Computed values

WC run on MnNiSn4 (P4/mmm, tetragonal) (remark: not the ground state; doubtful: it includes the strain energy of another functional's geometry) finished: ΔEf = 0.04 eV per atom
PET-OMat-S (machine-learned potential) run on Ti2Nb2FeAl7 (Imm2, orthorhombic) finished: ΔEf = -0.36 eV per atom
PET-OMat-S (machine-learned potential) run on Mo3Se2S2 (C2/m) finished: ΔEf = -0.53 eV per atom
rVV10 run on SnIrSSe3 (Pm, monoclinic) finished: ΔEf = -0.35 eV per atom